r2SCAN+rVV10 + harmonic transition-state theory on rescaled r2SCAN geometries and vibrations predicts that P migration by the interstitial mechanism in RhAl in Pm-3m (under 1 bar of P2, as if the solution stayed dilute and no compound formed) (remark: not checked against measurements; the small cell strains the interstitial, raising its energy; the small cell strains the saddle, raising its energy) has a log10 of the permeability in atoms/(m s) (100 °C) of -56.2, a log10 of the permeability in atoms/(m s) (400 °C) of -23.2 and a log10 of the permeability in atoms/(m s) (800 °C) of -7.9. PBEsol + harmonic transition-state theory on rescaled r2SCAN geometries and vibrations predicts that boron interstitial migration in MoN in Pnma (B on the N site with that atom kicked out in the ground state, along the fastest diffusion direction, [001], B2H6 and H2 at 1 bar each, assuming a dilute solution and no compound formation) (remark: not checked against measurements; the defect's cell may have distorted, which slightly raises its energy) has a log10 of the permeability in atoms/(m s) (100 °C) of -36.7, a log10 of the permeability in atoms/(m s) (400 °C) of -7.9 and a log10 of the permeability in atoms/(m s) (800 °C) of 5.5. PBEsol + harmonic transition-state theory on rescaled r2SCAN geometries and vibrations predicts that argon interstitial migration in CTa in Fm-3m (Ar_C at rest (C ejected), p(Ar) = 1 bar, infinite dilution, compound formation suppressed) (remark: not checked against measurements; the small cell strains the interstitial, raising its energy; the small cell strains the saddle, raising its energy; a lower path may have been missed) has a log10 of the permeability in atoms/(m s) (100 °C) of -219.3, a log10 of the permeability in atoms/(m s) (400 °C) of -114.8 and a log10 of the permeability in atoms/(m s) (800 °C) of -66.3. r2SCAN+rVV10 + harmonic transition-state theory on rescaled r2SCAN geometries and vibrations gives Cl migration by the interstitial mechanism in RhSi in Pnma (at rest Cl takes a site of Si and pushes that atom out, in the fastest direction, along [010], under 1 bar each of HCl and H2, as if the solution stayed dilute and no compound formed) (remark: not checked against measurements; the small cell strains the saddle, raising its energy; one hop wasn't confirmed by a DFT saddle, so a barrier may be higher) a log10 of the permeability in atoms/(m s) (100 °C) of -78.5, a log10 of the permeability in atoms/(m s) (400 °C) of -35.8 and a log10 of the permeability in atoms/(m s) (800 °C) of -16.0. RPBE + harmonic transition-state theory on rescaled r2SCAN geometries and vibrations gives oxygen interstitial migration in Re in P6_3/mmc (along [001], the fastest diffusion direction, p(H2O) = p(H2) = 1 bar, assuming a dilute solution and no compound formation) (remark: the same calculation in r2SCAN missed its lab check on diffusivities; reaching this path from the most stable site may cost more) a log10 of the permeability in atoms/(m s) (100 °C) of -31.9, a log10 of the permeability in atoms/(m s) (400 °C) of -8.7 and a log10 of the permeability in atoms/(m s) (800 °C) of 2.2. r2SCAN+rVV10 + harmonic transition-state theory on rescaled r2SCAN geometries and vibrations predicts that chlorine interstitial migration in AlNTi2 in P6_3/mmc (along the fastest axis, parallel to the (001) plane, HCl and H2 partial pressures of 1 bar each, dilute-solution approximation, compound formation neglected) (remark: not checked against measurements; one saddle of the network is mostly a move of host atoms, with an assumed prefactor) has a log10 of the permeability in atoms/(m s) (100 °C) of -40.3, a log10 of the permeability in atoms/(m s) (400 °C) of -14.8 and a log10 of the permeability in atoms/(m s) (800 °C) of -2.9. r2SCAN+rVV10 + harmonic transition-state theory on rescaled r2SCAN geometries and vibrations predicts that chlorine interstitial migration in CMo2 in Pbcn (direction of maximum diffusivity [001], in Cl2 at 1 bar, extrapolated from infinite dilution, compound phases not considered) (remark: not checked against measurements; the lowest interstitial has a host atom off its site, which may take a high barrier to reach; in the undisturbed crystal it would dissolve less, bind to vacancies more strongly and perhaps move faster; the small cell strains the saddle, raising its energy; one saddle of the network is mostly a move of host atoms, with an assumed prefactor; reaching this path from the most stable site may cost more) has a log10 of the permeability in atoms/(m s) (100 °C) of -56.0, a log10 of the permeability in atoms/(m s) (400 °C) of -23.5 and a log10 of the permeability in atoms/(m s) (800 °C) of -8.4. r2SCAN+rVV10 + harmonic transition-state theory on rescaled r2SCAN geometries and vibrations predicts that oxygen interstitial migration in CZr in Fm-3m (ground state O on a C site with the C atom pushed out, 1 bar O2, dilute limit, no compound formation) (remark: not checked against measurements; reaching this path from the most stable site may cost more; beyond the dilute limit, so only a formal value) has a log10 of the permeability in atoms/(m s) (100 °C) of 5.4, a log10 of the permeability in atoms/(m s) (400 °C) of 11.0 and a log10 of the permeability in atoms/(m s) (800 °C) of 13.7. r2SCAN+rVV10 + harmonic transition-state theory on rescaled r2SCAN geometries and vibrations gives fluorine interstitial migration in IrSi in Pnma (F on the Si site with that atom kicked out in the ground state, along the fastest diffusion direction, [010], HF and H2 at 1 bar each, assuming a dilute solution and no compound formation) (remark: not checked against measurements; the barrier along one axis is at rougher settings; one hop wasn't confirmed by a DFT saddle, so a barrier may be higher) a log10 of the permeability in atoms/(m s) (100 °C) of -33.1, a log10 of the permeability in atoms/(m s) (400 °C) of -10.9 and a log10 of the permeability in atoms/(m s) (800 °C) of -0.5. RPBE + harmonic transition-state theory on rescaled r2SCAN geometries and vibrations gives boron interstitial migration in Si2Ti in Cmcm (boron substitutes for and ejects a lattice silicon atom during migration, along [001], where diffusion is fastest, exposed to B2H6 and H2 at 1 bar each, hypothetical dilute solid solution with no compound formed) (remark: not checked against measurements; one hop wasn't confirmed by a DFT saddle, so a barrier may be higher; reaching this path from the most stable site may cost more) a log10 of the permeability in atoms/(m s) (100 °C) of -18.4, a log10 of the permeability in atoms/(m s) (400 °C) of 1.9 and a log10 of the permeability in atoms/(m s) (800 °C) of 11.5. r2SCAN+rVV10 + harmonic transition-state theory on rescaled r2SCAN geometries and vibrations predicts that nitrogen interstitial migration in Si2Ta in P6_222 (along the fastest axis, parallel to the (001) plane, NH3 and H2 partial pressures of 1 bar each, dilute-solution approximation, compound formation neglected) (remark: not checked against measurements; a lower path may have been missed) has a log10 of the permeability in atoms/(m s) (100 °C) of -21.5, a log10 of the permeability in atoms/(m s) (400 °C) of -1.5 and a log10 of the permeability in atoms/(m s) (800 °C) of 8.0. RPBE + harmonic transition-state theory on rescaled r2SCAN geometries and vibrations gives S migration by the interstitial mechanism in MoSi2 in I4/mmm (in the fastest direction, within the (001) plane, under 1 bar each of H2S and H2, as if the solution stayed dilute and no compound formed) (remark: not checked against measurements) a log10 of the permeability in atoms/(m s) (100 °C) of -81.2, a log10 of the permeability in atoms/(m s) (400 °C) of -36.3 and a log10 of the permeability in atoms/(m s) (800 °C) of -15.4.